Computed values

double perovskite Ba₂ZnReO₆, La at the Ba position (La_Ba), 1/8 substitution by SevenNet-0 (machine-learned potential) → ΔE_sub -1.0 eV
NiO2 (P63mc), sheet, 2 layers by r2SCAN+rVV10 → electron affinity χ 7.0 eV
Y₃GaSe₂ (Immm) by r2SCAN meta-GGA → mean density of states in a window of roughly ±0.2 eV centred on EF 0.205 states/eV per atom
HfTi₄Al₂C₃ (R3̄m), neutral C vacancy (V_C) (next to 3 Hf and 3 Ti), 40-atom cell, chemical potentials of the pure elements by SevenNet-0 (machine-learned potential) → energy of formation 2.4 eV
Ni7As2Te (I4/mmm), Zn substituting for Ni (12-fold site), 14.3% Zn by r2SCAN meta-GGA → mean density of states in a window of roughly ±0.4 eV centred on EF 0.692 states/eV per atom
Ta4PdIr11 (Amm2), close pair by r2SCAN+SOC → mean density of states in a window of roughly ±0.4 eV centred on EF 0.382 states/eV per atom
Sc₃Pd₁₂Sb (P4/mmm), neutral antisite Pd on the Sc sublattice (Pd_Sc) (site 2 of 2), 32-atom cell, chemical potentials of the pure elements by r2SCAN meta-GGA → energy of formation 3.4 eV
Pb₇SeTe₆ (P1̄), neutral antisite Se on the Te sublattice (Se_Te) (site 2 of 3), 28-atom cell, chemical potentials of the pure elements by HSE06 hybrid DFT (remark: doubtful: it includes the strain energy of another functional's geometry) → energy of formation -0.2 eV
SrPdZnSn2 (P4/nmm) by MACE-MPA-0 (machine-learned potential) → elastic stiffness c44 16.24 GPa, Poisson's ratio νH in the Hill approximation 0.356, longitudinal wave velocity of the polycrystalline aggregate 3.355 km s⁻¹, polycrystalline shear wave velocity 1.585 km s⁻¹, Debye temperature from elastic constants 183.2 K
ordered Ge₀.₅Si₀.₅O₂ (P4̄2₁m), neutral antisite Si on the Ge sublattice (Si_Ge), cell size N_atoms = 24 by r2SCAN meta-GGA → average outward displacement of the defect's nearest neighbors -0.065 Å, greatest distance moved by any host atom 0.082 Å
Mg3BN3 (P4/mmm), C substituting for N (6-fold site), 1 in 24 by HISS → calculated widest gap in the density of states around EF 1.125 eV, calculated electronic gap between occupied and empty levels 0.000 eV, M_tot per cell 1 μ_B, max. atomic spin moment ms 0.499 μ_B
Ge₃Si₂C (P3m1) by r2SCAN meta-GGA → a-axis length 3.693 Å, c 18.49 Å